DFT results

With r2SCAN, we obtain for the v_Zn^{0} defect in RuCu3Zn4 [P4/mmm, no. 123] (32-atom cell, μi = μi(pure element)) an E_f of 1.52 eV. With SCAN+rVV10, we obtain for LiBaAlF6 [P312, no. 149] a me* of 0.60 m₀. Calculations on La10Ge3As3 [P-62m, no. 189] with r2SCAN+rVV10+SOC yield a density of states N(E) averaged over approximately EF ± 0.4 eV of 0.915 states/eV per atom. Calculations on the Mo_P defect in chalcopyrite-type CuPN2 (6.25% Mo doping) with HLE17 yield a total spin magnetic moment of the cell of 1 μB.